DFT results

amorphous InGaZnO4, Zn atom (bonded to 4 O; to 5 O without the defect; 2.19 Å from the defect) at an O vacancy holding one H (charge -1; as H on metal; the missing O was bonded to 2 In and 2 Zn; nearest metals Zn at 1.6 Å, Zn at 2.2 Å, In at 2.3 Å, In at 2.6 Å and Zn at 3.1 Å) / DFT (r2SCAN) (remark: not checked against measurements; a learned potential made the glass; it may ionize in a larger cell; metals trap two of the electrons, and in HSE06 such forms are almost never as stable as charge +1; includes a lasting rearrangement of the glass; without the cell's charged background, about 0.2 eV higher per unit of positive charge; with the core hole its sign may differ) / initial-state Zn 1s binding-energy shift (relative to its element's mean in the defect-free film) 0.37 eV / initial-state Zn 1s binding-energy shift (relative to the same atom without the defect) 0.49 eV
amorphous In-Ga-Zn-O (In:Ga:Zn = 5:1:6), Zn atom (bonded to 4 O; 2.38 Å from the defect) at interstitial H (charge +1; as a hydroxyl; nearest metals Zn at 2.4 Å, Zn at 2.4 Å, In at 2.5 Å, Zn at 2.8 Å and In at 2.9 Å) / DFT (r2SCAN) (remark: not checked against measurements; a learned potential made the glass; without the cell's charged background, about 0.2 eV higher per unit of positive charge; with the core hole its sign may differ) / initial-state Zn 1s binding-energy shift (relative to its element's mean in the defect-free film) 0.13 eV / initial-state Zn 1s binding-energy shift (relative to the same atom without the defect) -0.03 eV
non-crystalline In-Zn oxide of metal composition In:Zn = 1:3, Zn atom (bonded to 5 O; 2.67 Å from the defect) at interstitial H (charge -1; as H on metal; nearest metals Zn at 1.7 Å, Zn at 1.7 Å, Zn at 2.5 Å, Zn at 2.7 Å and Zn at 2.8 Å) / DFT (r2SCAN) (remark: not checked against measurements; a learned potential made the glass; usually not the lowest form at this charge; without the cell's charged background, about 0.2 eV higher per unit of positive charge; with the core hole its sign may differ) / initial-state Zn 1s binding-energy shift (relative to its element's mean in the defect-free film) -0.16 eV / initial-state Zn 1s binding-energy shift (relative to the same atom without the defect) 0.02 eV
non-crystalline Ga-Zn oxide of metal composition Ga:Zn = 1:5, Zn atom (with a share of the trapped electrons; neighbours O at 1.96 and 2.07 Å; nearest metal Zn at 2.41 Å; 3.46 Å from the defect) at interstitial H (charge -1; as a hydroxyl; nearest metals Zn at 2.5 Å, Zn at 2.5 Å, Zn at 2.6 Å, Zn at 2.6 Å and Zn at 3.1 Å) / DFT (r2SCAN) (remark: not checked against measurements; a learned potential made the glass; metals trap two of the electrons, and in HSE06 such forms are almost never as stable as charge +1; includes a lasting rearrangement of the glass; without the cell's charged background, about 0.2 eV higher per unit of positive charge; with the core hole its sign may differ) / initial-state Zn 1s binding-energy shift (relative to its element's mean in the defect-free film) 0.88 eV / initial-state Zn 1s binding-energy shift (relative to the same atom without the defect) 0.91 eV
amorphous In-Ga-Zn-O (In:Ga:Zn = 2:1:3), Zn atom (bonded to 4 O; 3.34 Å from the defect) at an O vacancy holding one H (charge -1; as H on metal; the missing O was bonded to 1 In, 2 Ga and 1 Zn; nearest metals Ga at 1.3 Å, In at 1.7 Å, Zn at 2.7 Å, Ga at 3.1 Å and Zn at 3.3 Å) / DFT (r2SCAN) (remark: not checked against measurements; a learned potential made the glass; metals trap two of the electrons, and in HSE06 such forms are almost never as stable as charge +1; without the cell's charged background, about 0.2 eV higher per unit of positive charge; with the core hole its sign may differ) / initial-state Zn 1s binding-energy shift (relative to its element's mean in the defect-free film) -0.28 eV / initial-state Zn 1s binding-energy shift (relative to the same atom without the defect) -0.15 eV
amorphous In-Ga-Zn-O (In:Ga:Zn = 1:3:6), Zn atom (bonded to 4 O; 3.15 Å from the defect) at interstitial H (charge +1; as a hydroxyl; nearest metals Zn at 2.5 Å, Zn at 2.5 Å, Zn at 2.5 Å, In at 2.6 Å and Zn at 3.1 Å) / DFT (r2SCAN) (remark: not checked against measurements; a learned potential made the glass; without the cell's charged background, about 0.2 eV higher per unit of positive charge; with the core hole its sign may differ) / initial-state Zn 1s binding-energy shift (relative to its element's mean in the defect-free film) 0.28 eV / initial-state Zn 1s binding-energy shift (relative to the same atom without the defect) 0.03 eV
amorphous In-Ga-Zn-O (In:Ga:Zn = 1:1:4), Zn atom (bonded to 4 O; 3.61 Å from the defect) at an O vacancy holding one H (charge -1; as H on metal; the missing O was bonded to 1 In and 3 Zn; nearest metals Zn at 1.6 Å, Zn at 1.8 Å, In at 2.0 Å, Zn at 2.1 Å and Zn at 3.5 Å) / DFT (r2SCAN) (remark: not checked against measurements; a learned potential made the glass; it may ionize in a larger cell; metals trap two of the electrons, and in HSE06 such forms are almost never as stable as charge +1; without the cell's charged background, about 0.2 eV higher per unit of positive charge; with the core hole its sign may differ) / initial-state Zn 1s binding-energy shift (relative to its element's mean in the defect-free film) 0.40 eV / initial-state Zn 1s binding-energy shift (relative to the same atom without the defect) 0.11 eV